Crystal & Case & Functional & Remark & P.E. w.r.t. the resting slab and a non-interacting projectile [eV] \\
\hline
hydroxylated alpha-Al$_{2}$O$_{3}$(0001) (15.3 bridging OH/nm²) & one impact of a neutral 25 eV Ar atom, incident along the normal, on a line that passes 1.44 Å from H 0.8 Å above the top and 0.95 Å from O at the top, slab at 0 K, at the moment of the greatest force on the projectile & r2SCAN meta-GGA & not checked against measurements; one trajectory, not a mean & 7.36 \\